DFT results

We ran HSE06-D3(BJ)//r2SCAN+rVV10 on the reaction [C6H4N3]* + MoCl5 → Cl* + [C6H4N3]MoCl4 at a full inhibitor layer of benzotriazole (bound by benzotriazole + OH* → C6H4N3* + H2O; 2.1 per nm²), less one molecule per cell, on amorphous SiO2 with 4.1 OH per nm² (1.45 nm² cell) (remark: not checked against measurements; from a constrained structure, not a true saddle; one patch of a glass that a learned potential made; the reference layer relaxed to a lower form; the slab has a lower form) and found that its TS energy relative to separated reactants is 0.90 eV and its E_TS − E_IS, with the adsorbed state as initial state (IS) is 1.91 eV.